Calculations on the ligand transfer F* + AlCl(CH3)2 → CH3* + AlFCl(CH3), which hands CH3 to a top La atom (originally bonded to 9 F; already with 1 CH3 in place of as many F) on (0001) surface of LaF3 (1.33 nm² cell) with HSE06-D3(BJ)//r²SCAN+rVV10 (remark: not checked against measurements) yield an E_ads of the reactant prior to reaction (more negative = stronger binding) of -1.94 eV and an E(adsorbed products) − E(separated reactants) of -0.41 eV. With r²SCAN on r²SCAN+rVV10 geometries, we obtain for an O atom (bonded to O, and to Ti of the surface; one of 2 alike) of intact adsorbed O3 on NH-terminated TiN(111) (1 ML of NH on the sites of the next N layer) (coverage 1.08 per nm²) (remark: an idealized termination; at best metastable, as a reacted form is lower; a bond of the surface opens) a Bader charge on O in the ground state of -0.53 e, a q_Bader(O) with the core hole (hole charge included) of -0.41 e and an adsorbate's uptake of Bader electrons in response to core ionisation (overstates the charge transfer) of 0.79. With r2SCAN meta-GGA, we obtain for polar orthorhombic (Pca21) HfO2 with Y on 12.5% of the cation sites and W on 6.25% of the cation sites (stress-free, one quasi-random Hf26Y4W2O64 cell, uniform polarization reversal through the tetragonal structure) (remark: not checked against measurements) an energy of the polarization-reversed state with respect to the starting state, for a fixed dopant arrangement of -0.3 meV per formula unit and a ½ΔP on switching, c-axis component of 46.7 μC/cm². Calculations on a Cl atom (bonded to Hf, and to Hf of the surface; one of 2 alike) of intact adsorbed HfCl4 on HfO2(001) (monoclinic, clean surface) (coverage 0.95 per nm²) with r²SCAN+rVV10 (remark: the surface is metastable, as it has a lower form; partly dissociated, with a bond stretched by over 18%; a bond of the surface opens) yield a d_Cl-Hf of 2.58 Å, an adsorbate–substrate bond distance d(Cl–Hf) of 2.57 Å and a perpendicular height above the outermost heavy atom of the adsorbate-free substrate of 1.9 Å. Calculations on [Ag(C10H12N2O8)(H2O)]3− in water (roughly trigonal bipyramidal, singlet, ligand bound by 2 amine N and 2 carboxyl O; ligand, in any protonation state: ethylenediaminetetraacetate) with ωB97M-V/SMD//B3LYP-D4 with no outer waters yield a minimum Ag–N(amine) Wiberg bond order of 0.07, a max. Wiberg bond order Ag···N (ligand amine) of 0.10, a min. WBI, Ag–O(ligand carboxyl) of 0.08, a highest Ag–O(carboxyl) Wiberg bond order of 0.09 and an Ag–O(water) Wiberg bond order of 0.11. Calculations on an In atom (bonded to 5 O; to 6 O without the defect; 2.24 Å from the defect) at an O vacancy (charge 0; the missing O was bonded to 3 In; nearest metals In at 1.7 Å, In at 2.0 Å, In at 2.2 Å, In at 3.2 Å and In at 3.3 Å) in indium gallium oxide (amorphous, 2 In per 1 Ga) with r2SCAN meta-GGA (remark: not checked against measurements; a learned potential made the glass; with the core hole its sign may differ) yield an initial-state In 1s binding energy relative to the average for indium in the defect-free film of 0.61 eV and a change in the atom's initial-state In 1s binding energy on introducing the defect of 0.48 eV. Calculations on a defect pair of a phosphorus substitutional on nitrogen and a phosphorus substitutional on nitrogen in wurtzite GaN in P63mc (charge +1, spin 1/2, about Cs symmetry, nucleus: Ga with 4 N at 1.94 to 1.96 Å, 3.3 Å from the atom with the most spin, mean of 2 alike) with r²SCAN on HSE06 geometries (remark: this charge is never the stable one) yield a ⁶⁹Ga quadrupole coupling constant of 5.00 MHz and an atomic spin population (Voronoi partitioning) of 0.001 electrons. With r²SCAN+rVV10//rev-vdW-DF2, we obtain for the reaction CH3CCHC* → CH2CCHC* + H* on Rh(100) (remark: the same calculation in rev-vdW-DF2 missed its lab check) an Ea from the adsorbed reactant of 0.60 eV. Calculations on the reaction S-S + NH3 → S-NH2 + H-S of one molecule with one S-S bond in amorphous-phase GeS2 (at the bond with the lowest transition state found) with rev-vdW-DF2 on r²SCAN+rVV10 geometries (remark: barely checked against measurements; a learned potential made the glass; probably about 0.2 eV too low, to judge by coupled cluster on molecules; includes the molecule's move from another atom, where it may react more easily) yield an activation barrier ΔE‡ referenced to the molecule's most stable precursor state at the bond of 1.90 eV. Calculations on the reaction Ge-O-H* + Zr(NMe2)4 → Ge-O-Zr(NMe2)3* + HNMe2 (next cycle's ligand exchange; following O-H* + GeCl4 → O-GeCl3* + HCl and then O-GeCl3* + H2O → O-GeCl2(OH)* + HCl and then O-GeCl2(OH)* + H2O → O-GeCl(OH)2* + HCl and then O-GeCl(OH)2* + H2O → O-Ge(OH)3* + HCl; the grafted Ge is bonded to one O of the surface) on (101) surface of α-cristobalite SiO2 with 4.9 Q³ silanols per nm² (1.63 nm² cell) with RPBE//r²SCAN+rVV10 (remark: r2SCAN+rVV10 missed its lab check on barriers; no saddle was found; the barrier from the intact adsorbed state is unknown) yield an overall barrier for reaction and desorption, taken as the largest uphill energy difference from any earlier to any later state of 0.00 eV. With LAK on r²SCAN geometries, we obtain for an O atom (bonded to 1 In, 1 Ga and 1 Zn; 3.81 Å from the defect) at an O vacancy with one H 2.7 Å away (charge -1; as H on metal; the missing O was bonded to 2 In and 2 Zn; the metals nearest to the vacant site are In at 1.7 Å, Zn at 1.9 Å, In at 2.0 Å, Zn at 2.7 Å and Ga at 3.6 Å) in amorphous In-Ga-Zn oxide (In:Ga:Zn = 5:1:6) (remark: such values missed their lab check; a learned potential made the glass; it may ionize in a larger cell; metals trap two of the electrons, and in HSE06 such forms are almost never as stable as charge +1) a ¹⁷O quadrupole coupling C_Q (eQV_zz/h) of 3.97 MHz. Calculations on one N atom on free-standing monolayer 1H-WS2 with two S vacancies, one in each face and as close as they can be with rev-vdW-DF2 on r²SCAN+rVV10 geometries (remark: barely checked against measurements) yield an E_ads at the preferred site (vs. isolated atom, > 0 if bound) of 6.58 eV, an E_ads(½ N2) at the deepest site of -1.47 eV and an energy relative to an adatom on the pristine sheet, at its deepest site of -5.34 eV.